Within r2SCAN+rVV10 with HSE06 band edges, a film of hexagonal NbSi2(10-10) on tetragonal AgInSe2(101) (remark: this method failed a lab check: a barrier's change between two metals on one substrate) is found to have an electron barrier of -0.0220 eV and a hole barrier of 0.905 eV.
Within r²SCAN, Pd in the Cu matrix (T = 750 K) is found to have a free energy of segregation to grain boundaries of -0.184 eV, a segregation energy at the deepest site of -0.374 eV and a volume added per dissolved atom of 4.03 Å³.
Within r²SCAN, Hf6NZn6 (Fd-3m) (remark: the magnetic order is undecided) is found to have a net magnetic moment of 0.10 μB per atom.
Within r2SCAN+rVV10, Ca2O3Y (Immm) is found to have a work of adhesion to Mg(0001) by r2SCAN+rVV10 of 1.34 J/m², an energy of the interface with Mg(0001) by r2SCAN+rVV10 of 0.20 J/m² and a wetting ratio with Mg(0001) by r2SCAN+rVV10 of 0.95.
the cubic CsAu(110)/monoclinic As2Se3(010) interface was studied in r2SCAN+rVV10, where its work of separation equals 0.526 J/m², its shortest distance across equals 2.84 Å and its interface dipole equals -1.24 eV.
Within r2SCAN+rVV10, the cubic BP(110)/orthorhombic Ca3AsN(100) interface is found to have a work of separation of 0.856 J/m², a shortest distance across of 3.01 Å and an interface dipole of 2.74 eV.
Within r2SCAN+rVV10, Im-3m Na(110) on Cmcm Hf3AlN(001) is found to have a work of separation of 1.13 J/m², a shortest distance across of 3.08 Å and a contact potential of -1.07 eV.
the monoclinic ZrSe3(101)/SiO2(101) [P43212] interface was studied in r2SCAN+rVV10, where its shortest distance across equals 2.06 Å.